compound; space group; case; theory; remark; result
amorphous SiO2 surface with an OH density of 4.1 nm⁻²; -; full inhibitor layer of methanesulfonic acid (bound by MeSO3H + OH* → CH3SO3* + H2O), 1.45 nm² cell, 3.4 molecules per nm²; r2SCAN+rVV10; "one patch of a glass that a learned potential made; the slab has a lower form"; "mean length of the O-Si bonds to the surface 1.65 Å; mean Bader charge of a molecule's largest adsorbed fragment -0.85 e; change in the cell's dipole moment from the uninhibited surface (positive if its positive end points outward) 0.15 e Å"
amorphous InGaZnO4; -; "O atom (bonded to 3 In and 1 Zn; 3.17 Å from the defect) at an O vacancy (charge 0; the missing O was bonded to 1 In and 2 Ga; nearest metals Ga at 1.9 Å, In at 2.2 Å, Ga at 3.0 Å, In at 3.0 Å and Zn at 3.5 Å)"; r2SCAN; "not checked against measurements; a learned potential made the glass; includes a lasting rearrangement of the glass; with the core hole its sign may differ"; "initial-state O 1s binding-energy shift (relative to its element's mean in the defect-free film) 0.20 eV; initial-state O 1s binding-energy shift (relative to the same atom without the defect) -0.06 eV"
single Co adatom on the Co/Mo(110) surface alloy with 25% Co in the top layer; -; -; transition-state theory on r2SCAN+rVV10 with PBEsol's prefactor; "not checked against measurements; the added element's arrangement is assumed; the prefactor is assumed, and may be tenfold off"; "rate per path of exchange with a surface atom (25 °C) 1.9e-10 s⁻¹; rate per path of exchange with a surface atom (100 °C) 5.6e-06 s⁻¹; rate per path of exchange with a surface atom (250 °C) 0.70 s⁻¹; rate per path of exchange with a surface atom (400 °C) 470 s⁻¹"
monoclinic hafnium(IV) oxide; P2_1/c, #14; arsenic dopant on a hafnium site, charge -2, spin 1/2, about C1 symmetry, nucleus: As with 2 O at 1.85 to 1.86 Å, part of the defect and with the most spin; HSE06; "this charge is never the stable one; the isotropic part lacks core polarization; in a test radical the isotropic part was over 25% off the all-electron value"; "isotropic ⁷⁵As hyperfine coupling a -137 MHz; axial ⁷⁵As hyperfine coupling b (A∥ = a + 2b) 290 MHz"
pristine Ru(0001); -; reaction Ru(PhEt)(Et-chd) → Ru(PhEt)* + Et-chd* (Ru(PhEt)(Et-chd) = (1-ethyl-1,4-cyclohexadiene)(ethylbenzene)ruthenium), 1.01 nm² cell; optB88-vdW//r2SCAN+rVV10; not checked against measurements; reaction energy (from the separated reactants to the adsorbed products) -4.24 eV